a-InGaZnO$_{4}$ (low density, 4.75 g/cc), O atom (bonded to 1 In and 2 Ga; 2.99 Å from the defect) at interstitial H (charge -1; as H on metal; nearest metals In at 1.9 Å, In at 1.9 Å, Ga at 3.2 Å, Ga at 3.2 Å and Zn at 3.3 Å) | LAK on r2SCAN geometries (remark: such values missed their lab check; a learned potential made the glass; usually not the lowest form at this charge; includes a lasting rearrangement of the glass) | ¹⁷O C_Q: 4.82 MHz